r2SCAN meta-GGA run on SrPdIrO6 (P-31c), at 300 K finished: lattice thermal conductivity (a) = 7.8 W/(m K), lattice thermal conductivity (b) = 7.8 W/(m K), lattice thermal conductivity (c) = 3.4 W/(m K)
r2SCAN meta-GGA run on rock-salt NaF (Fm-3m), at 300 K finished: lattice thermal conductivity = 19 W/(m K), isotopically pure lattice thermal conductivity = 19 W/(m K), lattice thermal conductivity in 100 nm grains = 15 W/(m K), lattice thermal diffusivity = 6.3 mm²/s, isochoric heat capacity = 3.06 MJ/(m³ K), heat capacity weighted anharmonic linewidth percent of frequency = 2.2 [expt.: thermal conductivity 10.5 W/(m K) (polycrystal, 273 K, pressed at 8000 atm)]